DFT results

Compound; System; Theory; Remark; Ni 2p3/2 BE (vs. EF, one-point calibration to experiment) [eV]; ΔEB(Ni 2p3/2) relative to the substrate line [eV]; Initial-state part of BE(Ni 2p3/2) − BE(substrate Ni 2p3/2) [eV]; Ni 2p3/2 core-level shift from the substrate line (final-state part only) [eV]
bare NiAl(110) surface; "surface Ni atom (bonded to 6 Al and 4 Ni, and to Si of the adsorbate; 0.1 Å below the adsorbate-free surface's top heavy atom) beside reacted SiH3Cl (split into SiH3 (on Ni) and Cl (on Al and Ni)), coverage = 1.08/nm2"; r2SCAN ΔSCF on r2SCAN+rVV10 geometries; "its lab check passed, but had no case like this; other products may be lower"; 853.17; 0.30; 0.24; 0.06